Calculated properties

Formula & Space group & Theory & Lattice thermal conductivity along a at 300 K by the Boltzmann equation in r2SCAN [W/(m K)] & Lattice thermal conductivity along b at 300 K by the Boltzmann equation in r2SCAN [W/(m K)] & Lattice thermal conductivity along c at 300 K by the Boltzmann equation in r2SCAN [W/(m K)] & Free path beyond which half of the heat is carried at 300 K by the Boltzmann equation in r2SCAN [nm] & Mean lattice thermal conductivity with one isotope of each element at 300 K by the Boltzmann equation in r2SCAN [W/(m K)] & Share of the heat-carrying phonons' scattering that is by four-phonon collisions at 300 K by the Boltzmann equation in r2SCAN [%] \\
\hline
orthorhombic GaKSb$_{4}$ & Pnma & r2SCAN+rVV10 & 0.79 & 3.37 & 0.73 & 17.9 & 1.65 & 12.6 \\